Q: What does DFT (r2SCAN) give for orthorhombic CoGa2 (001) (No. 63) (22.4 Å thin film)?
A: The mean distance to the nearest neighbour is 2.410 Å, the distance between the film's outermost nuclei is 20.57 Å and the shortest distance between two atoms is 2.301 Å.

Task: estimate the r²SCAN+D3(BJ) result for an ultrathin sheet of monoclinic Hf3SnS8 (No. 10) (number of layers: 1).
Answer: mean distance to the nearest neighbour 2.535 Å, height between the outermost atoms 3.067 Å, lattice constant a 3.642 Å and lattice constant b 12.66 Å

Q: What does DFT (r2SCAN) give for monoclinic Ni3Sn2Sb2 (010) (No. 8) (8.1 Å thin film)?
A: The mean distance to the nearest neighbour is 2.526 Å, the distance between the film's outermost nuclei is 6.332 Å and the shortest distance between two atoms is 2.474 Å.

Q: What does r²SCAN+D3(BJ) give for an ultrathin sheet of trigonal AsP (No. 156) (4-layer stack)?
A: The mean distance to the nearest neighbour is 2.367 Å, the height between the outermost atoms is 15.09 Å and the mean spacing of the layers is 4.596 Å.

Task: estimate the hybrid DFT (HSE06) result for the (10-10) surface of ScAg2InO4 (P-3m1) (5.6 Å film).
Answer: mean distance to the nearest neighbour 2.050 Å, distance between the film's outermost nuclei 4.728 Å and shortest distance between two atoms 2.003 Å

Task: estimate the hybrid DFT (HSE06) result for the (010) surface of Ba2CaAg2S4 (C2/m) (8.1 Å film).
Answer: mean distance to the nearest neighbour 2.624 Å, distance between the film's outermost nuclei 7.215 Å and shortest distance between two atoms 2.359 Å

Task: estimate the DFT (r2SCAN) result for the (110) surface of Rh8Al (I4/mmm) (17.0 Å film).
Answer: mean distance to the nearest neighbour 2.643 Å, distance between the film's outermost nuclei 15.03 Å and shortest distance between two atoms 2.598 Å

Task: estimate the DFT (r2SCAN) result for orthorhombic Cu2SiSe3 (100) (No. 44) (11.7 Å thin film).
Answer: mean distance to the nearest neighbour 2.304 Å, distance between the film's outermost nuclei 10.39 Å and shortest distance between two atoms 2.227 Å

Task: estimate the hybrid DFT (HSE06) result for ilmenite nickel titanate (11-20) (No. 148) (5.0 Å thin film) (remark: not the ground state).
Answer: mean distance to the nearest neighbour 1.860 Å, distance between the film's outermost nuclei 4.258 Å and shortest distance between two atoms 1.704 Å

Q: What does DFT (r2SCAN) give for tetragonal WPtAu (100) (No. 129) (4.2 Å thin film)?
A: The mean distance to the nearest neighbour is 2.611 Å, the distance between the film's outermost nuclei is 3.050 Å and the shortest distance between two atoms is 2.407 Å.

Q: What does DFT (r2SCAN) give for tetragonal Sc4Ga2O (100) (No. 139) (10.4 Å thin film)?
A: The mean distance to the nearest neighbour is 2.416 Å, the distance between the film's outermost nuclei is 8.647 Å and the shortest distance between two atoms is 2.102 Å.

Q: What does DFT (PBEsol) give for a (110)-cut slab of zirconia (around 7 angstroms thick, outermost zirconium swapped out for tin)?
A: The mean distance to the nearest neighbour is 2.005 Å, the height between the outermost atoms is 5.909 Å and the distance from a replaced site to the nearest atom of the rest of the film is 1.948 Å.

Q: What does hybrid DFT (HSE06) give for tetragonal Li2RaSnSe4 (100) (No. 121) (3.6 Å thin film)?
A: The mean distance to the nearest neighbour is 2.565 Å, the distance between the film's outermost nuclei is 2.524 Å and the shortest distance between two atoms is 2.429 Å.

Q: What does DFT (r2SCAN) give for tetragonal Zr4NiZn3 (110) (No. 123) (9.2 Å thin film)?
A: The mean distance to the nearest neighbour is 2.731 Å, the distance between the film's outermost nuclei is 7.061 Å and the shortest distance between two atoms is 2.495 Å.

Q: What does DFT (r2SCAN) give for orthorhombic YPt2Ge (001) (No. 62) (8.3 Å thin film)?
A: The mean distance to the nearest neighbour is 2.593 Å, the distance between the film's outermost nuclei is 7.136 Å and the shortest distance between two atoms is 2.453 Å.

Q: What does DFT (PBEsol) give for the (11-20) surface of EuCdPb (P63mc) (7.5 Å film)?
A: The mean distance to the nearest neighbour is 3.096 Å, the distance between the film's outermost nuclei is 5.490 Å and the shortest distance between two atoms is 2.974 Å.